Computed values

N3 V1 W2 (Immm, #71) was studied in revPBE (remark: not the ground state; doubtful: it includes the strain energy of another functional's geometry), where its formation energy equals -0.23 eV per atom.
Within PBEsol, hexagonal-diamond Ge (P63/mmc) (at 3 GPa) is found to have a change in volume of -4.040 %.